DFT results

Crystal & Symmetry & Functional & Result \\
\hline
BaZn$_{3}$ScGaO$_{7}$ & P6$_{3}$mc, hexagonal & DFT (r2SCAN) & m$_{h}$ (∥ ab) 2.2 m_e; effective mass of holes in the c direction 37 m_e \\
Pr$_{2}$Mn$_{3}$Sb$_{4}$S$_{12}$ & P$\bar{1}$, triclinic & DFT (r2SCAN) & effective mass of holes at an angle of 8° to [1$\bar{1}$0] 1.6 m_e; hole mass 4° off the c-axis 3.4 m_e; effective mass of holes at 27° to the bc-plane normal 14 m_e \\
La$_{4}$Si$_{2}$O$_{7}$Se$_{3}$ & I4$_{1}$/amd, tetragonal & DFT (r2SCAN) & m$_{h}$ (∥ ab) 1.7 m_e; effective mass of holes in the c direction 1.2 m_e \\
PZT 50/50 & Cm, monoclinic & DFT (r2SCAN) & hole effective mass at 4° from the normal to the ab plane 0.37 m_e; valence-band hole effective mass at an angle of 4° to a 0.91 m_e; m*$_{h}$,b 1.1 m_e \\
CsNaPo & P4/nmm, tetragonal & r2SCAN+rVV10 & m$_{h}$ (∥ ab) 0.98 m_e; effective mass of holes in the c direction 4.1 m_e \\
C$_{14}$H$_{11}$F$_{6}$N$_{2}$OP & P$\bar{1}$, triclinic & r2SCAN+rVV10 & valence-band hole effective mass at an angle of 10° to a 1.6 m_e; hole effective mass at 10° from the normal to the ab plane 7.7 m_e; hole mass 14° off the (010) normal 36 m_e \\
Sr$_{2}$BiGaS$_{5}$ & Cmc2$_{1}$, orthorhombic & r2SCAN+rVV10 & hole eff. mass (a direction) 0.69 m_e; effective mass of holes in the c direction 0.95 m_e; m*$_{h}$,b 1.8 m_e \\
Ra$_{3}$Zr$_{2}$S$_{7}$ & I4/mmm, tetragonal & r2SCAN+rVV10 & m$_{h}$ (∥ ab) 1.9 m_e; effective mass of holes in the c direction 1.2 m_e \\
C$_{20}$H$_{18}$Cl$_{4}$N$_{8}$Pd$_{2}$ & P$\bar{1}$, triclinic & r2SCAN+rVV10 & effective mass of holes at an angle of 3° to [110] 5.5 m_e; effective mass of holes at an angle of 4° to [101] 38 m_e \\
LiInNpCl6 & P-31c & r2SCAN+rVV10 & m$_{h}$ (∥ ab) 1.8 m_e; effective mass of holes in the c direction 0.92 m_e \\
(CH$_{3}$NH$_{3}$)$_{2}$NaRuCl$_{6}$ & C2/m, monoclinic & r2SCAN+rVV10 & m*$_{h}$,b 6.5 m_e; effective mass of holes at 6° to the bc-plane normal 6.9 m_e; hole mass 6° off the c-axis 8.0 m_e \\
Cs2Se2 & Pbam & r2SCAN+rVV10 & effective mass of holes in the c direction 0.48 m_e; hole eff. mass (a direction) 3.0 m_e; m*$_{h}$,b 5.0 m_e \\
Cs2NaCl3 & Cmcm & r2SCAN+rVV10 & effective mass of holes in the c direction 0.99 m_e; hole eff. mass (a direction) 11 m_e \\
dimanganese trioxide & C2/c, monoclinic & r2SCAN+U & effective mass of holes at an angle of 13° to [10$\bar{1}$] 3.9 m_e; m*$_{h}$,b 4.1 m_e; effective mass of holes at an angle of 14° to [101] 12 m_e \\
CsNI & C2/m, monoclinic & r2SCAN+rVV10 & m*$_{h}$,b 1.6 m_e; effective mass of holes in the c direction 1.6 m_e \\
Cs$_{2}$RbNbBr$_{8}$ & P2/m, monoclinic & r2SCAN+rVV10 & hole effective mass at 8° from the normal to the ab plane 1.9 m_e; valence-band hole effective mass at an angle of 8° to a 9.3 m_e \\
silver hexathiohypodiphosphate & P2$_{1}$2$_{1}$2$_{1}$, orthorhombic & DFT (r2SCAN) & hole eff. mass (a direction) 1.1 m_e; effective mass of holes in the c direction 5.9 m_e; m*$_{h}$,b 7.0 m_e \\
Cu2 Nd1 O7 Sr2 Tl1 & Pmm2, #25 & DFT (r2SCAN) & effective mass of holes in the c direction 0.39 m_e; hole eff. mass (a direction) 0.39 m_e \\
Rb$_{7}$O$_{2}$Cl$_{3}$ & I4/mmm, tetragonal & r2SCAN+rVV10 & m$_{h}$ (∥ ab) 0.97 m_e \\
YbSc$_{3}$(BO$_{3}$)$_{4}$ & P$\bar{1}$, triclinic & DFT (r2SCAN) & effective mass of holes at an angle of 14° to [011] 2.5 m_e; effective mass of holes at an angle of 20° to [110] 3.8 m_e; effective mass of holes at an angle of 11° to [1$\bar{1}$1] 7.7 m_e \\
CsLi$_{6}$BiO$_{6}$ & R$\bar{3}$m, rhombohedral & DFT (r2SCAN) & m$_{h}$ (∥ ab) 1.7 m_e; effective mass of holes in the c direction 1.9 m_e \\
Li$_{3}$YU$_{2}$Te$_{6}$ & C2/m, monoclinic & r2SCAN+rVV10 & m*$_{h}$,b 9.6 m_e; valence-band hole effective mass at an angle of 9° to a 9.9 m_e; hole effective mass at 9° from the normal to the ab plane 23 m_e \\
Na5GdMo4O16 & I41/a & DFT (r2SCAN) & m$_{h}$ (∥ ab) 13 m_e; effective mass of holes in the c direction 12 m_e \\
MgIn$_{2}$Po$_{4}$ & I$\bar{4}$2m, tetragonal & r2SCAN+rVV10 & m$_{h}$ (∥ ab) 0.43 m_e; effective mass of holes in the c direction 0.53 m_e \\